Computed values

1. KCsBr2 in R-3m: r²SCAN unit cell dimension a 4.893 Å, unit-cell parameter c 24.37 Å, ρ 3.271 g/cm^3, average nearest-neighbor distance 3.419 Å, mean Cs–neighbor distance (6 nearest neighbors) 3.614 Å
2. MnSi2 in P6_422: LDA density of states within about 0.2 eV of the Fermi energy 0.622 states/eV per atom, spin polarization near the Fermi level 10.74 %, maximum site-projected spin moment 0.954 Bohr magnetons